Computed values

Within r2SCAN+rVV10, trigonal SnAs₄Te₄ (space group #164) is found to have a magnetization M of 0.0 μB per atom.
Tl3InAs2 (space group P-1) was studied in r2SCAN+rVV10, where its magnetization M equals 0.0 μB per atom.
Within r2SCAN+U, monoclinic Fe₂O₃ (space group #11) is found to have a magnetization M of 0.0 μB per atom. In the lab, Fe2O3 (γ, defect spinel, Fd-3m) shows a saturation moment per atom of 0.472 μB (4.2 K).
orthorhombic LaIrIn₂ (space group #63) was studied in DFT-PBE, where its magnetization M equals 0.0 μB per atom.
tetragonal CsCa₂H₅ (space group #140) was studied in DFT-r2SCAN, where its magnetization M equals 0.0 μB per atom.
Within DFT-PBE, FeGa2 (space group Fddd) is found to have a magnetization M of 0.0 μB per atom.
Within DFT-PBE, cubic NaTaO3 (space group Pm-3m) is found to have a magnetization M of 0.0 μB per atom.
Within DFT-r2SCAN, orthorhombic YTl (space group #63) is found to have a magnetization M of 0.0 μB per atom.
Within DFT-r2SCAN, NaZn4Bi3 (space group R-3m) is found to have a magnetization M of 0.0 μB per atom.
rhombohedral YOBr (space group #166) was studied in rev-vdW-DF2, where its magnetization M equals 0.0 μB per atom.
Within DFT-r2SCAN, cubic MnFe₃B (space group #221) is found to have a magnetization M of 2.3 μB per atom.
tetragonal CuMn₂O₄ (space group #91) was studied in DFT-r2SCAN, where its magnetization M equals 0.1 μB per atom.
Li2B2O3F2 (space group P21) was studied in DFT-r2SCAN, where its magnetization M equals 0.0 μB per atom.
orthorhombic S₂Br₂ (space group #41) was studied in rev-vdW-DF2, where its magnetization M equals 0.0 μB per atom.
Within DFT-r2SCAN, tetragonal MnNbO₄ (space group #119) (remark: the magnetic order is undecided) is found to have a magnetization M of 0.7 μB per atom.
Within r2SCAN+rVV10, KAgHgS2 (space group I-4m2) is found to have a magnetization M of 0.0 μB per atom.
monoclinic KCuCl₂ (space group #12) was studied in r2SCAN+rVV10, where its magnetization M equals 0.0 μB per atom.
tetragonal TiBrClF (space group #105) was studied in r2SCAN+rVV10 (remark: the magnetic order is undecided), where its magnetization M equals 0.2 μB per atom.
Within DFT-HSE06, monoclinic Lu₂O₂(SeO₃) (space group #9) is found to have a magnetization M of 0.0 μB per atom.
tetragonal RbCaIn₂P₃ (space group #131) was studied in DFT-r2SCAN, where its magnetization M equals 0.0 μB per atom.
Within DFT-PBE, cubic K₂LiScF₆ (space group #225) is found to have a magnetization M of 0.0 μB per atom.
Within HSEsol, tetragonal NaAgGa₂Te₄ (space group #119) is found to have a magnetization M of 0.0 μB per atom.
rhombohedral TiFeCo₃Ge₂ (space group #160) was studied in DFT-r2SCAN, where its magnetization M equals 0.7 μB per atom.
tetragonal CsAgCl₂ was studied in DFT-r2SCAN, where its magnetization M equals 0.0 μB per atom.
tetragonal ThO₂ (space group #129) was studied in DFT-r2SCAN, where its magnetization M equals 0.0 μB per atom.
Within DFT-r2SCAN, tetragonal Mn₂Rh₄AlSi (space group #141) is found to have a magnetization M of 1.1 μB per atom.
Within r2SCAN+U, orthorhombic LiNiFeCl₆ (space group #34) is found to have a magnetization M of 0.0 μB per atom.
trigonal RbRh₂VTe₆ (space group #162) was studied in r2SCAN+rVV10 (remark: the magnetic order is undecided), where its magnetization M equals 0.2 μB per atom.
KMnCrCl6 (space group R3) was studied in DFT-PBE, where its magnetization M equals 0.9 μB per atom.
Within DFT-PBE, Sc2HfCo (space group Cmcm) is found to have a magnetization M of 0.0 μB per atom.
monoclinic NaMn₃Fe₂S₆ (space group #5) was studied in DFT-r2SCAN, where its magnetization M equals 0.5 μB per atom.
Within r2SCAN+U, orthorhombic Cs₂InCrCl₆ (space group #65) is found to have a magnetization M of 0.0 μB per atom.